CrSiTe₃ in R-3, two-dimensional crystal, 1-layer-thick film / r2SCAN+D3(BJ) / average distance from each atom to its closest neighbor 2.521 Å / thickness between the outermost atoms 3.469 Å / lattice constant a 6.786 Å
Ag₃GaAl₂ in Pmmn, (010) slab, t_film = 17.5 Å / r2SCAN / average distance from each atom to its closest neighbor 2.704 Å / film thickness (nucleus to nucleus) 15.86 Å / shortest nearest-neighbor distance 2.622 Å
CaMgAuAl in C2/m, (001) slab, t_film = 22.7 Å / r2SCAN / average distance from each atom to its closest neighbor 2.733 Å / film thickness (nucleus to nucleus) 21.79 Å / shortest nearest-neighbor distance 2.587 Å
SrLaSi₄ in I-4m2, (100) slab, t_film = 6.6 Å / r2SCAN / average distance from each atom to its closest neighbor 2.579 Å / film thickness (nucleus to nucleus) 4.434 Å / shortest nearest-neighbor distance 2.309 Å
RbO₂ in C2/c, (010) slab, t_film = 9.0 Å / r2SCAN / average distance from each atom to its closest neighbor 1.820 Å / film thickness (nucleus to nucleus) 7.734 Å / shortest nearest-neighbor distance 1.320 Å
Ta₃GeSi₅, (001) thin film, ~13 Å thick ({0001} of the parent hexagonal lattice), outermost Si replaced by Ga / PBEsol / average distance from each atom to its closest neighbor 2.600 Å / thickness between the outermost atoms 11.48 Å / first-neighbor distance from a substitutional site to the film's host atoms 2.718 Å
WCrO4 in Cmmm, (010) surface, 6.7 Å film / r2SCAN (remark: not the ground state) / average distance from each atom to its closest neighbor 1.940 Å / film thickness (nucleus to nucleus) 6.177 Å / shortest nearest-neighbor distance 1.919 Å
UAuSn in P6₃/mmc, (11-20) slab, t_film = 10.0 Å / PBEsol / average distance from each atom to its closest neighbor 2.867 Å / film thickness (nucleus to nucleus) 7.810 Å / shortest nearest-neighbor distance 2.833 Å